Within HISS, the (112̄0) face of PtCoIr₂ [R3m] (6.7 Å film) is found to have a magnetic moment of 0.95 μB/atom.
Within PET-MAD-S 1.6 (machine-learned potential), the (101̄0) face of InCuY [P6̄2m] (19.3 Å film) is found to have an E_surf of 1.42 J/m2.
A neutral silicon-on-rhodium antisite defect (Si_{Rh}) in Rh₃Zr₂Si [R3̄m] (24-atom cell) was studied in r2SCAN meta-GGA, where its greatest distance moved by any host atom equals 0.141 Å.
Within WC, the (101̄0) face of Sn₂SrSe₃ [P3̄m1] (14.8 Å film) is found to have a conduction band minimum below the vacuum level of 4.12 eV.